With r2SCAN, we obtain for Ca₂HfO₄ (space group Pbam) a mean linear thermal expansion (1000 K) of 11.6 ppm/K and a mean linear thermal expansion (1300 K) of 11.7 ppm/K.
Calculations on Co2VSi (space group Fm-3m) with r2SCAN yield a mean linear thermal expansion (1000 K) of 9.6 ppm/K and a mean linear thermal expansion (1300 K) of 9.7 ppm/K.
With r2SCAN, we obtain for ZnGaAlO₄ (space group Imma) a mean linear thermal expansion (1000 K) of 8.6 ppm/K and a mean linear thermal expansion (1300 K) of 8.8 ppm/K.
Calculations on Ta₄N₅ (space group I4/m) with r2SCAN yield a mean linear thermal expansion (1000 K) of 7.1 ppm/K and a mean linear thermal expansion (1300 K) of 7.2 ppm/K.
In the lab, ZnS (phase not stated) shows a linear thermal expansion coefficient of 6.8 10⁻⁶/K (grade ZnS(m)). Calculations on zinc(II) sulfide (ZnS) (space group P3m1) with r2SCAN yield a mean linear thermal expansion (200 K) of 5.0 ppm/K, a mean linear thermal expansion (300 K) of 6.3 ppm/K, a mean linear thermal expansion (400 K) of 6.8 ppm/K, a mean linear thermal expansion (500 K) of 7.1 ppm/K, a mean linear thermal expansion (700 K) of 7.3 ppm/K and a mean linear thermal expansion (1000 K) of 7.4 ppm/K.
With r2SCAN, we obtain for beta-GaAlO₃ a mean linear thermal expansion (200 K) of 3.0 ppm/K, a mean linear thermal expansion (300 K) of 4.6 ppm/K, a mean linear thermal expansion (400 K) of 5.6 ppm/K, a mean linear thermal expansion (500 K) of 6.1 ppm/K, a mean linear thermal expansion (700 K) of 6.7 ppm/K and a mean linear thermal expansion (1000 K) of 7.0 ppm/K.
With r2SCAN+rVV10, we obtain for Sr₂Bi (space group I4/mmm) a mean linear thermal expansion (100 K) of 17.0 ppm/K, a mean linear thermal expansion (200 K) of 18.5 ppm/K, a mean linear thermal expansion (300 K) of 18.8 ppm/K, a mean linear thermal expansion (400 K) of 18.8 ppm/K, a mean linear thermal expansion (500 K) of 18.9 ppm/K and a mean linear thermal expansion (700 K) of 18.9 ppm/K.
With r2SCAN, we obtain for LaCrGe₃ (space group P6₃/mmc) a mean linear thermal expansion (100 K) of 10.9 ppm/K, a mean linear thermal expansion (200 K) of 14.5 ppm/K, a mean linear thermal expansion (300 K) of 15.4 ppm/K, a mean linear thermal expansion (400 K) of 15.7 ppm/K, a mean linear thermal expansion (500 K) of 15.9 ppm/K and a mean linear thermal expansion (700 K) of 16.1 ppm/K.
Calculations on RuSbS (space group P2₁/c) with r2SCAN yield a mean linear thermal expansion (100 K) of 3.4 ppm/K, a mean linear thermal expansion (200 K) of 6.0 ppm/K, a mean linear thermal expansion (300 K) of 6.8 ppm/K, a mean linear thermal expansion (400 K) of 7.2 ppm/K, a mean linear thermal expansion (500 K) of 7.4 ppm/K and a mean linear thermal expansion (700 K) of 7.5 ppm/K.
Calculations on beta-gallium(II) selenide with r2SCAN+rVV10 yield a mean linear thermal expansion (1000 K) of 10.2 ppm/K and a mean linear thermal expansion (1300 K) of 10.2 ppm/K.
With r2SCAN, we obtain for PtIn₆Ge₂O₉ (space group Fm3̄m) a mean linear thermal expansion (100 K) of 5.4 ppm/K, a mean linear thermal expansion (200 K) of 8.3 ppm/K, a mean linear thermal expansion (300 K) of 9.5 ppm/K, a mean linear thermal expansion (400 K) of 10.1 ppm/K, a mean linear thermal expansion (500 K) of 10.4 ppm/K and a mean linear thermal expansion (700 K) of 10.7 ppm/K.
Calculations on rutile-type ruthenium oxide with r2SCAN yield a mean linear thermal expansion (1000 K) of 6.6 ppm/K and a mean linear thermal expansion (1300 K) of 6.7 ppm/K.